- MoCr₃B₄ (Pm, no. 6): PET-OMat-S (machine-learned potential) formation enthalpy -0.5 eV per atom
- CaCoS₂O₈ (C2/m, no. 12), [100] axis strained uniaxially by -0.5%: MACE-MPA-0 (machine-learned potential) E(ε) − E(0) 0.073 meV/atom, σ_uniaxial (tensile > 0) -0.362 GPa
- MgSnSSe (P2/m, no. 10), under 9 GPa: HSE06 hybrid DFT density of electronic states g(E) within roughly 0.2 eV on either side of the Fermi level 0.041 states/eV per atom
- Ti₃Mo₄ (I4/mmm, no. 139), (001) plane strained biaxially by +1.6%: MS-PBEl density of electronic states g(E) within roughly 0.2 eV on either side of the Fermi level 1.066 states/eV per atom
- C12H14MnN4O14 (P-1), at 1 GPa: r²SCAN+rVV10 (remark: without LO-TO splitting) top zone-centre optical mode 3690 cm^-1
- SrS₃ (P4̄2₁m, no. 113): vdW-DF3-opt2 single-crystal elastic constant C33 81.37 GPa, single-crystal elastic constant C44 28.41 GPa, Poisson's ratio (Hill) 0.235, longitudinal wave velocity of the polycrystalline aggregate 4.926 km/s, transverse elastic wave velocity in the polycrystal 2.899 km/s, Debye temperature ΘD from the average sound velocity 342.6 K
- Ga₂CS (I4̄2d, no. 122): MS2 mh* (harmonic average over directions) 0.324 m_e
- Ba₂Zr₂O₅ (P4/mmm, no. 123): r2SCAN meta-GGA polycrystalline shear modulus in the Voigt-Reuss-Hill approximation 78.15 GPa, Hill Young's modulus EH 191.8 GPa, single-crystal elastic constant C11 310.0 GPa, single-crystal elastic constant C12 94.76 GPa, single-crystal elastic constant C13 55.23 GPa, single-crystal elastic constant C33 131.4 GPa
- HfNbMoS₆ (R3, no. 146): DFT (PBEsol) (remark: not the ground state) magnetic moment per atom 0.2 μB/atom
- CoGaGe (P4/nmm, no. 129), (001) plane strained biaxially by -2.4%: DFT-LDA (remark: doubtful: the smearing may have much effect on the result) magnetic moment per atom 0.0 μB/atom
- Cs₂ScAlF₄Cl₄ (I4/mmm, no. 139), using the Rb₂ScAlF₄Cl₄ cell parameters: HSE06 hybrid DFT theoretical energy gap 6.2 eV
- Cd₄Zn₃S₆Se (R3m, no. 160): WC effective mass of electrons 0.12 m_e
- LiNbRhIn (F-43m), on the lattice of LiNbRhAl: HSE06 hybrid DFT Poisson's ratio (Hill) 0.312, longitudinal wave velocity of the polycrystalline aggregate 6.237 km/s, transverse elastic wave velocity in the polycrystal 3.260 km/s, Debye temperature ΘD from the average sound velocity 448.8 K
- CoPt6Sn (P4/mmm): DFT-LDA density of electronic states g(E) within roughly 0.2 eV on either side of the Fermi level 1.280 states/eV per atom, spin polarization ratio near the Fermi energy -40.06 %, largest atomic spin magnetic moment 2.081 Bohr magnetons
- CaIr₂In₂ (I4/mmm, no. 139): HSE06 hybrid DFT density of electronic states g(E) within roughly 0.2 eV on either side of the Fermi level 0.306 states/eV per atom
- ZrCrNb2C4 (C2/m): DFT (PBEsol) mean bond length between the Zr site and its 6 nearest neighbours 2.261 angstrom